Formula, Symmetry, Case, Theory, Remark, Principal ²⁷Al hyperfine coupling of smallest magnitude [MHz], Aluminum-27 A-tensor principal value ranked second by magnitude [MHz], Aluminum-27 A-tensor principal value with the largest magnitude [MHz]
wurtzite aluminium nitride, "P6_3mc, hexagonal", "S(N)–Ge(Al), charge -1, spin 1/2, about Cs symmetry, nucleus: Al with 4 N at 1.86 to 1.91 Å, 4.79 Å from the atom with the most spin, mean of 3 alike", HSE06, the isotropic part lacks core polarization, 12.9, 13.0, 15.5
α-aluminum(III) oxide, -, "Mg(Al) defect, charge +1, spin 1, about C1 symmetry, nucleus: Al with 6 O at 1.83 to 1.99 Å, 6.6 Å from the atom with the most spin", HSE06, the isotropic part lacks core polarization, -10.8, -11.8, -12.3